| Compound | Symmetry | System | Theory | Remark | Result |
|---|---|---|---|---|---|
| Ta2W2SSe7 | P3m1 | neutral Ta vacancy (site 1 of 2), 48-atom cell | rVV10 | - | mean density of states in a window of roughly ±0.4 eV centred on EF 0.345 states/eV per atom |
| HfZr2N | Immm | (010) surface, 6.6 Å film | r²SCAN | - | mean density of states in a window of roughly ±0.2 eV centred on EF 0.730 states/eV per atom |
| Ta4Al5 | I4/mmm | (100) surface, 8.8 Å film | r²SCAN | - | E_vac − EF 3.94 eV |
| GeGa2Te4 | I-4, No. 82 | - | PBEsol | - | highest zone-center phonon frequency of the computed cell 203.6 cm⁻¹ |
| ZrSi2C3 | Cm, No. 8 | - | PBEsol | - | bulk modulus B0 187 GPa |
| TlCrVI6 | P312, No. 149 | (11-20) slab, 14.2 Å slab | LDA | - | net spin moment 0.67 μB per atom |
| Zr4FeCo3 | I4/mmm, No. 139 | - | r²SCAN | - | density 7.550 g/cm^3; mean nearest-neighbor separation 2.769 Å; average distance between Zr and its 8 nearest neighbours 2.774 Å |
| FePd6In | P4/mmm, No. 123 | In-site Tl (Tl_In), 1 out of 4 | MACE-MPA-0 (machine-learned potential) | - | energy of substitution 1.01 eV |
| K2NaSbCl6 | R3, No. 146 | neutral Cl self-interstitial (Cl_i), 30-atom simulation cell | r²SCAN+D3(BJ) | - | cell spin magnetic moment 1 Bohr magnetons; maximum site-projected spin moment 0.207 Bohr magnetons |
| RuCuAl3 | I4mm, No. 107 | (110) slab, 4.4 Å slab | r²SCAN | - | theoretical band gap 0.00 eV |
| Ca2AuBi | Fm-3m, No. 225 | (110) slab, 5.3 Å slab | HSE12 | - | theoretical band gap 0.62 eV |
| half-Heusler YbPdBi | - | - | r²SCAN+SOC | - | mean density of states in a window of roughly ±0.2 eV centred on EF 5.516 states/eV per atom; average vF 0.456 10⁵ m/s |
| Ga3B2P5 | R3m, No. 160 | neutral Ga vacancy (V_Ga) (site 1 of 3), supercell size: 30 atoms, reference: pure elements | r²SCAN+rVV10 | doubtful: it includes the strain energy of another functional's geometry | defect formation energy 3.20 eV |
| CdFe2O4 | I4_1/amd, No. 141 | neutral F interstitial (F_i), 28-atom simulation cell | r²SCAN | - | greatest distance moved by any host atom 0.891 Å |
| CaPdAuAg | I-4m2, No. 119 | Au-site Co (Co_Au), 1 out of 8 | PBEsol | - | mean density of states in a window of roughly ±0.4 eV centred on EF 0.366 states/eV per atom; degree of spin polarisation around EF -26.07 %; cell spin magnetic moment 1.414 Bohr magnetons; maximum site-projected spin moment 1.592 Bohr magnetons |
| zinc blende InAs | F-43m, No. 216 | As-site C (C_As), 1 out of 16 | PBEsol | doubtful | energy of substitution 3.04 eV |
| ordered Ta2W0.5Mo0.5 | - | slab model of the (110) surface, around 9 Å in thickness | r²SCAN | - | E_vac − EF 4.80 eV |
| MgAg8Sn2 | C2/m, No. 12 | (110) slab, 7.9 Å slab | r²SCAN | - | E_vac − EF 4.22 eV |
| LuRhSn | P31m, No. 157 | - | PBEsol | - | mean density of states in a window of roughly ±0.4 eV centred on EF 0.549 states/eV per atom |
| Ge9C | Cm, No. 8 | neutral Ge vacancy (V_Ge) (site 4 of 5), 30-atom simulation cell | HSE06 | - | mean density of states in a window of roughly ±0.4 eV centred on EF 0.163 states/eV per atom |
| SnGe2Te6 | C2/c, No. 15 | (110) slab, 8.7 Å slab | PBEsol | - | E_vac − EF 5.11 eV |
| MgAu4CuAl2 | R-3m, No. 166 | (10-10) slab, 6.4 Å slab | r²SCAN+D3(BJ)-ATM | doubtful: the cells may differ in a second way, such as a distortion that only some of them made, so their differences needn't come from the stated change | E_vac − EF 4.43 eV |
| Al2SSe2 | I41md | - | r²SCAN50 | - | theoretical largest gap near EF 6.061 eV; theoretical HOMO-LUMO gap 6.061 eV |
| La3ScO6 | Amm2 | (010) surface, 18.7 Å film | HSE12s+SOC | - | ionization potential (IP) 5.70 eV |